Calculated properties

LAK on r²SCAN geometries predicts that an O atom (neighbours In at 2.08 Å (which has 5 O), In at 2.08 Å (5 O), In at 2.18 Å (5 O); 2.66 Å from the defect) at an O vacancy (charge +1; the missing O was bonded to 2 In and 2 Zn; nearest metals Zn at 1.9 Å, In at 2.1 Å, In at 2.4 Å, Ga at 3.0 Å and Zn at 3.4 Å) in glassy InGaZnO4 (remark: a learned potential made the glass; it may ionize in a larger cell; this form is never the stable one in HSE06) has a local s spin magnetization inside the PAW sphere of 0.005 electrons and a p component of the local spin magnetization in the PAW sphere of 0.041 electrons.